PET-OMAD-S (machine-learned potential) gives monoclinic Al$_{7}$Ga$_{2}$P$_{3}$As$_{6}$ [Cm, monoclinic] (uniaxial strain ∥ [100]: -4.5%) an energy relative to the unstrained cell of 14.30 meV/atom and a uniaxial stress, positive in tension of -4.549 GPa.

MEAM (force field) predicts that MnFeNi6 [P4/mmm] (+2.4% biaxial strain in the (001) plane, other dimensions held) has an energy relative to the unstrained cell of 14.81 meV/atom and a mean in-plane stress, positive in tension of 8.267 GPa.

DFT (PBEsol) gives a sheet of Bi2Te2Se (+2% biaxial strain in its plane) an energy relative to the unstrained cell of 5.767 meV/atom and a mean in-plane stress, positive in tension of 1.438 N/m.

rigid-ion Morse (force field) predicts that Zn2SnGeO6 [R3] (+3% uniaxial strain along [0001]) has an energy relative to the unstrained cell of 8.293 meV/atom and a uniaxial stress, positive in tension of 8.795 GPa.

rev-vdW-DF2 gives t-ZrO$_{2}$ ((001) biaxial strain, ε = -1.5%) an energy relative to the unstrained cell of 9.169 meV/atom and a mean in-plane stress, positive in tension of -8.658 GPa.

PET-OMat-S (machine-learned potential) predicts that monoclinic ordered Mg$_{0.75}$Zn$_{0.25}$S [C2/m, monoclinic] ((010)-plane biaxial strain: +2.4%, cell clamped out of plane) has an energy relative to the unstrained cell of 10.56 meV/atom and a mean in-plane stress, positive in tension of 3.827 GPa.

PET-MAD-S 1.6 (machine-learned potential) predicts that monoclinic ordered Mg$_{0.75}$Cd$_{0.125}$Zn$_{0.125}$O [P2/m, monoclinic] ((010) biaxial strain, ε = +1%) has an energy relative to the unstrained cell of 2.200 meV/atom and a mean in-plane stress, positive in tension of 3.468 GPa.

rev-vdW-DF2 gives Sr2Pb2O3S [Fmm2] (+1.6% biaxial strain in the (001) plane) an energy relative to the unstrained cell of 2.761 meV/atom and a mean in-plane stress, positive in tension of 1.417 GPa.